Computed values

Calculations on a neutral carbon-site vacancy (3-fold site) in WSiC2 (space group P63mc) (32-atom simulation cell, with respect to the elemental phases) with PBE yield a ΔEf of 1.77 eV.
With rSCAN, we obtain for a neutral Ga-on-Te antisite (site 2 of 2) in Ga2TeSe (space group P3m1) (32-atom cell, from the pure elements) (remark: doubtful: it includes the strain energy of another functional's geometry) a ΔEf of 2.63 eV.
With optB88-vdW, we obtain for a neutral sulfur-site vacancy in Bi2O2S (space group Fmmm) (25-atom simulation cell, with respect to the elemental phases) (remark: doubtful: it includes the strain energy of another functional's geometry) a ΔEf of 3.16 eV.
With rev-vdW-DF2, we obtain for a neutral tellurium-site vacancy (next to 6 Ge) in Ge2Sc2Te5 (space group P-3m1) (36-atom simulation cell, with respect to the elemental phases) a ΔEf of 2.40 eV.
With PBEsol, we obtain for a neutral S vacancy (site 6 of 6) in CdZn5S6 (space group P3m1) (36-atom cell, from the pure elements) a ΔEf of 3.85 eV.
With rev-vdW-DF2, we obtain for a neutral mercury-site vacancy in ordered Cd0.75Hg0.25Se (space group R3m) (32-atom simulation cell, with respect to the elemental phases) (remark: doubtful: it includes the strain energy of another functional's geometry) a ΔEf of 1.57 eV.
Calculations on a neutral germanium-site vacancy (site 4 of 7) in ordered Si0.125Ge0.875 (space group P3m1) (32-atom supercell, Ge-rich conditions) with SevenNet-l3i5 (machine-learned potential) yield a ΔEf of 1.56 eV.
Calculations on a neutral Zr-on-V antisite in ZrVF6 (space group I4/mmm) (32-atom cell, from the pure elements) with r²SCAN yield a ΔEf of 1.08 eV.
Calculations on a neutral scandium-on-cobalt antisite defect in ScZrCo4 (space group F-43m) (24-atom simulation cell, with respect to the elemental phases) with revPBE (remark: doubtful: it includes the strain energy of another functional's geometry) yield a ΔEf of 2.23 eV.
With MACE-MPA-0 (machine-learned potential), we obtain for a neutral indium-site vacancy in ScInAl2O6 (space group R3) (40-atom simulation cell, with respect to the elemental phases) a ΔEf of 7.24 eV.
With r²SCAN, we obtain for a neutral phosphorus-site vacancy (site 3 of 3) in α-Zn3P2 (space group P42/nmc) (40-atom supercell, P-rich conditions) (remark: doubtful: it includes the strain energy of another functional's geometry) a ΔEf of 3.02 eV.
With PBE+D3(BJ), we obtain for a neutral silicon interstitial in beta-Si3N4 (space group P63/m) (28-atom supercell, N-rich conditions) (remark: doubtful: it includes the strain energy of another functional's geometry) a ΔEf of 8.76 eV.
Calculations on a neutral Fe-on-Co antisite in Fe4Co (space group I4/m) (25-atom cell, Co-rich) with PBE yield a ΔEf of 0.24 eV.
With PET-OMat-S (machine-learned potential), we obtain for a neutral titanium-site vacancy in ordered Hf0.5Ti0.5N (space group P4/mmm) (32-atom simulation cell, with respect to the elemental phases) a ΔEf of 2.36 eV.
Calculations on a neutral selenium-site vacancy in InGa3SeS3 (space group P3m1) (32-atom simulation cell, with respect to the elemental phases) with PET-OMAD-S (machine-learned potential) (remark: doubtful: it includes the strain energy of another functional's geometry) yield a ΔEf of 2.69 eV.
With SCAN, we obtain for neutral hydrogen at an interstitial site in ordered WSe1.5Te0.5 (space group P3m1) (24-atom simulation cell, with respect to the elemental phases) (remark: doubtful: it includes the strain energy of another functional's geometry) a ΔEf of 1.30 eV.
Calculations on a neutral silicon interstitial in Ge5Si (space group P3m1) (24-atom supercell, Si-rich conditions) with PET-OMAD-S (machine-learned potential) yield a ΔEf of 3.11 eV.
Calculations on a neutral cadmium-site vacancy in defect chalcopyrite CdGa2Te4 (space group I-4) (35-atom simulation cell, with respect to the elemental phases) with r²SCAN (remark: doubtful: it includes the strain energy of another functional's geometry) yield a ΔEf of 2.69 eV.
Calculations on a neutral titanium-site vacancy (site 1 of 3) in Ti5NbRu6 (space group I4/mmm) (24-atom simulation cell, with respect to the elemental phases) with r²SCAN yield a ΔEf of 3.61 eV.
With RPBE, we obtain for neutral nitrogen at an interstitial site in simple cubic Ge (32-atom simulation cell, with respect to the elemental phases) (remark: doubtful: it includes the strain energy of another functional's geometry) a ΔEf of 3.29 eV.
Calculations on a neutral selenium-site vacancy in Zn3SSeTe (space group P3m1) (24-atom simulation cell, with respect to the elemental phases) with PBE+D3 (remark: doubtful: it includes the strain energy of another functional's geometry) yield a ΔEf of 3.38 eV.
Calculations on a neutral iridium-site vacancy in rutile-type IrO2 (24-atom supercell, O-rich conditions) with r²SCAN (remark: doubtful: it includes the strain energy of another functional's geometry) yield a ΔEf of 1.06 eV.
Calculations on a neutral Li vacancy (4-fold site) in LiH2N (space group C2) (32-atom cell, from the pure elements) with PET-OMat-S+D3(BJ) (machine-learned potential) yield a ΔEf of 3.20 eV.
Calculations on a neutral Sb-on-As antisite in In2SbAs (space group P-4m2) (32-atom cell, from the pure elements) with PBE yield a ΔEf of 0.24 eV.